First-principles data

formula	symmetry	functional	cell volume per atom [Å3/atom]
intermetallic In3Sn	Fm-3m	GGA-PBEsol	26.0